Compound, Case, Method, C-H bond length in the transition state (breaking bond) [angstrom], TS imaginary mode frequency with a frozen slab (absolute value) [1/cm], "Q_ads^TS (Bader, net) [e]", Zero-point energy contribution to the forward activation barrier [eV]
the reaction cyclo[CH2CH2CH2CHCH2CH2CHCH]* → cod* + H* on Ru(0001), "cod: 1,5-cyclooctadiene", rev-vdW-DF2, 1.57, 915, -0.59, -0.15